At the r²SCAN+rVV10 level, SiZrCN in R3m shows a heat of formation of -0.5 eV/atom.
According to SCAN, tetragonal MgRhCu$_2$ in P4/mmm has a heat of formation of -0.2 eV/atom.
According to RPA@r²SCAN, trigonal TiNb$_2$Si$_2$C$_5$ in P3m1 has a heat of formation of 0.0 eV/atom.
According to hybrid DFT (HSE06), alpha-Zr$_2$N$_2$S (remark: doubtful: it includes the strain energy of another functional's geometry) has a heat of formation of -1.9 eV/atom.